formula & case & theory & remark & result \\
\hline
amorphous InGaZnO₄ cooled from the melt at 3 K/ps & Zn atom (bonded to 4 O; 3.73 Å from the defect) at an O vacancy holding one H (charge -1; as H on metal; the missing O was bonded to 1 In, 1 Ga and 2 Zn; nearest metals Ga at 1.2 Å, Ga at 1.7 Å, Ga at 2.8 Å, Zn at 3.0 Å and In at 3.3 Å) & r2SCAN & such values missed their lab check; a learned potential made the glass; it may ionize in a larger cell; metals trap two of the electrons, and in HSE06 such forms are almost never as stable as charge +1 & quadrupole coupling C_Q of ⁶⁷Zn -21.6 MHz; field-gradient asymmetry η 0.61 \\
non-crystalline SiO₂ carrying 4.1 OH per nm² of surface & S atom (in a molecule with no bond to the surface; bonded to H and C; accepting an H bond from O) of intact adsorbed EtSH, surface concentration Γ = 0.69 nm⁻² & r2SCAN ΔSCF on r2SCAN+rVV10 geometries & its lab check passed, but had no case like this; one small patch, and a learned potential made the glass; the surface is metastable, as it has a lower form & core-level S 2p3/2 binding energy (from the vacuum level of the adsorbate-free surface, calibrated to one measured line) 169.09 eV \\